Computed values

C$_{17}$H$_{13}$NOS$_{2}$ [P$\bar{1}$]
functional: HSE06 hybrid DFT
theoretical energy gap: 2.50 eV

LaMg2PtAu [I4mm]
functional: r2SCAN meta-GGA
bare Drude plasma energy: 4.84 eV
minimum unscreened ħω_p over polarizations: 4.78 eV
position of the lowest plasmon resonance: 10.58 eV
LSPR quality factor −ε′/ε″ (λ = 633 nm): 0.66
percentage of solar radiation absorbed by an opaque slab: 32 %
daylight transmission at 10 nm thickness: 38 %

PbLaPaO$_{2}$ [I4mm]
functional: r2SCAN meta-GGA
number of 6s electrons per lead atom in filled states: 1.5
occupied Pb 6s band centre relative to E$_{F}$: -8.59 eV
number of 6p electrons per lead atom in filled states: 2.8
occupied Pb 6p band centre relative to E$_{F}$: -1.70 eV
number of 5d electrons per lanthanum atom in filled states: 1.5
occupied La 5d band centre relative to E$_{F}$: -4.03 eV

Na$_{6}$RaO$_{4}$ [P4$_{2}$/nmc]
functional: r2SCAN meta-GGA
number of 2p electrons per oxygen atom in filled states: 5.4
O 2p-band center vs. VBM (occupied states): -0.79 eV

Sr2PtP3 [Fmmm]
functional: HSE06 hybrid DFT
theoretical energy gap: 0.00 eV

TiMnCu4Ga2 [P4/mmm]
functional: r2SCAN meta-GGA
remark: metallic, and in good metals electrons carry most of the heat
bulk-to-shear modulus ratio: 3.12
longitudinal sound velocity: 5.02 km s⁻¹
transverse sound velocity: 2.38 km s⁻¹
mean sound velocity v$_{m}$: 2.68 km s⁻¹
Debye temp.: 338 K
minimal lattice thermal conductivity (k$_{min}$): 0.98 W/m-K

Cd$_{3}$(TeO$_{3}$)$_{2}$Br$_{2}$ [C2/m]
functional: r²SCAN+rVV10 shifted to the HSE06 gap
direct optical absorption onset E$_{onset}$ at 1 μm⁻¹: 3.97 eV
theoretical onset energy in excess of the band gap E$_{g}$: 0.21 eV
direct optical absorption onset E$_{onset}$ at 10 μm⁻¹: 4.70 eV
linear absorption coefficient (direct transitions, 589 nm): 0.00 per μm
ideal solar cell efficiency η (thickness L = 0.5 μm, direct absorption): 0.0 %

MgCo$_{4}$(P$_{2}$O$_{7}$)$_{4}$ [P1]
functional: r²SCAN+U
VB effective density of states at 300 K: 1.9e+20 per cm³
valence-band separation E$_{v1}$ − E$_{v2}$ within the VBM spin channel: 0.06 eV
energy offset to the valence-band maximum of the other spin channel: 0.07 eV

HfNbCr [Imma]
functional: r2SCAN meta-GGA
average chromium spin moment with its induced spin polarisation included: 1.44 μ_B

ScTe$_{4}$ [P4/mcc]
functional: r²SCAN+rVV10
rigidity modulus: 20.9 GPa
modulus of elasticity in tension: 50.8 GPa
Poisson's ratio σ: 0.22
ρ: 5.91 g/cc
bulk modulus: 29.0 GPa
universal anisotropy: 1.2

perovskite EuScO$_{3}$
functional: r2SCAN meta-GGA
incompressibility: 170 GPa

TlTbW$_{2}$O$_{8}$ [C2/c]
functional: r2SCAN meta-GGA
conduction-band effective mass: 2.10 m₀